Calculated properties

Formula & Space group & Functional & Energy of formation [eV/atom] \\
\hline
trigonal IrPt$_{2}$ & P-3m1, trigonal & PBEsol & 0.05 \\
MgLa2TiO6 & C2/m & PBEsol & -3.39 \\